DFT results

TiMgGeO5 in #38, -1.2% (010) biaxial strain
functional: r2SCAN+rVV10
electron band mass: 1.15 m0

Sn3HfO8 in #111
functional: revPBE
electron band mass: 0.22 m0

SnGe3S2Se2 in #6
functional: rev-vdW-DF2
electron band mass: 0.73 m0

Ba3B2As4 in #19, P = 6 GPa
functional: GGA-PBEsol
electron band mass: 0.36 m0